formula; symmetry; functional; result; expt.
SrHf7O15; No. 2; r²SCAN shifted to the HSE06 gap; "threshold energy for direct absorption of 1 per micrometer 6.11 eV; calculated offset of the absorption onset above the band gap 0.23 eV; threshold energy for direct absorption of 10 per micrometer 6.48 eV; direct absorption coefficient at 589 nm 0.00 per μm; theoretical maximum power conversion efficiency of a 0.5 μm thick solar cell from direct absorption 0.0 %"; -
BaMg6Sn6; No. 71; DFT (r2SCAN); "small-sphere absorption in water over the 400–700 nm range 11 μm²/μm³; small-sphere absorption in water over the 700–1350 nm range 3.8 μm²/μm³"; -
BaGeTeO6; P312; DFT (r2SCAN); "principal EFG component Vzz at the Ba site -15.2 ×10²¹ V/m²; asymmetry parameter of the electric field gradient at Ba 0.00; magnitude of the Ba quadrupole coupling constant 86.8 MHz; highest nuclear quadrupole resonance frequency of barium 43.4 MHz; principal EFG component Vzz at the Ge site 0.84 ×10²¹ V/m²; asymmetry parameter of the electric field gradient at Ge 0.00"; -
Ag2Se2O7; No. 2; DFT (r2SCAN); "C24 -1.5 GPa; C25 -1.8 GPa; C26 -7.3 GPa; C34 11.5 GPa; C35 -4.1 GPa; C36 -1.3 GPa"; -
YMn2CP; No. 63; DFT (r2SCAN); ρλ figure of merit along the worst transport axis 298 ×10⁻¹⁶ Ω m²; -
Y2Pt2S7; Fd-3m; DFT (r2SCAN); compression modulus 109 GPa; -
C8H10O3; No. 2; r²SCAN + SOC; "valence-band spin-splitting energy 0.00 meV; linear spin-splitting coefficient for holes 0.00 eV Å; conduction-band spin splitting 0.00 meV; conduction band spin splitting parameter αc 0.00 eV Å"; -
Sc2SnS; R3m; DFT (r2SCAN); "real part of the dielectric function at 633 nm -2.7; ε″(633 nm) 20"; -
V6IrPd; Pm-3; DFT (r2SCAN); "interband contribution to ε2 at 0.5 eV 115; interband contribution to ε2 at 0.75 eV 80; interband contribution to ε2 at 1 eV 55; interband contribution to ε2 at 1.25 eV 57; interband contribution to ε2 at 1.5 eV 59; interband contribution to ε2 at 2 eV 35"; -
Sr3Au4Sb2; No. 12; r²SCAN+rVV10; compression modulus 59 GPa; -
ordered In0.5Ga0.5; No. 11; DFT (r2SCAN); "mean Bader effective charge QB of In 0.20 e; mean Bader effective charge QB of Ga -0.20 e"; -
CsTmCdTe3; No. 63; r²SCAN+rVV10; "shear modulus μ 15.2 GPa; E 37.4 GPa; Poisson ratio 0.23; density 6.08 g/cm^3; bulk modulus under hydrostatic loading 21.4 GPa; Ranganathan–Ostoja-Starzewski anisotropy index 0.87"; density = 6.036 g/cm³ (orthorhombic, calculated from X-ray cell)
Fe3(O2)4(PO4)2; P-1; r²SCAN+U+rVV10 shifted to the HSE06 gap; "calculated offset of the absorption onset above the band gap 0.42 eV; threshold energy for direct absorption of 10 per micrometer 3.67 eV; direct absorption coefficient at 589 nm 0.00 per μm; theoretical maximum power conversion efficiency of a 0.5 μm thick solar cell from direct absorption 5.7 %"; -
Mo2RuAl; Immm; DFT (r2SCAN); "C11 394 GPa; C12 202 GPa; C13 158 GPa; C22 424 GPa; C23 126 GPa; C33 424 GPa"; -
Ba5Cu2In; No. 140; DFT (r2SCAN); "principal EFG component Vzz at the Cu site 2.89 ×10²¹ V/m²; asymmetry parameter of the electric field gradient at Cu 0.93; magnitude of the Cu quadrupole coupling constant 15.4 MHz; highest nuclear quadrupole resonance frequency of copper 8.74 MHz; principal EFG component Vzz at the In site -1.81 ×10²¹ V/m²; asymmetry parameter of the electric field gradient at In 0.00"; -
CaIn6Ga; No. 123; DFT (r2SCAN); "ωp 6.84 eV; r.m.s. Fermi speed 10.4 ×10⁵ m/s; λ × ρ0 11.4 ×10⁻¹⁶ Ω m²; lowest plasma frequency ωp 6.49 eV; maximum plasma energy ħω_p 7.50 eV; figure of merit ρλ along the optimal transport axis 9.76 ×10⁻¹⁶ Ω m²"; -
SrRh2Ge; No. 63; DFT (r2SCAN); density of states at the Fermi level 0.22 per eV per atom; -
Y4AlSbS9; No. 41; DFT (r2SCAN); "electron effective mass mn* (density of states) 4.2 m0; conduction-band effective DOS at 300 K 2.2e+20 cm^-3; energy separation between the two lowest conduction bands 0.00 eV; hole eff. mass 4.3 m0; density of states effective mass of holes 7.3 m0; valence band effective density of states Nv at 300 K 5e+20 cm^-3"; -
ordered Y2Te0.5Se2.5; No. 12; r²SCAN+rVV10; "calculated smallest direct gap 0.44 eV; calculated band-gap energy (incl. SOC) 0.35 eV"; -
PHF4 (tetrafluorophosphorane); No. 14; r²SCAN+rVV10; "distance to the convex hull 24 meV atom⁻¹; energy of cohesion 3.85 eV per atom; density 2.54 g/cm^3"; -
Tl3CuTe2Se6; C2/m; r²SCAN+rVV10; ρλ figure of merit along the worst transport axis 331 ×10⁻¹⁶ Ω m²; -
BaGa2As; No. 8; r²SCAN+rVV10; "closest Ga–As contact distance 2.51 Å; smallest gallium–gallium separation d_min 2.52 Å; closest Ba–Ga contact distance 3.12 Å"; -
Rb2Be3Se4; Ibam; DFT (r2SCAN); splitting of the top two valence bands 0.00 eV; -
antiperovskite Ba3SnO; Pm-3m; r²SCAN+rVV10; "CIE 1976 lightness 69; a* -2; b* coordinate in CIELAB colour space 8; chroma C* 8"; -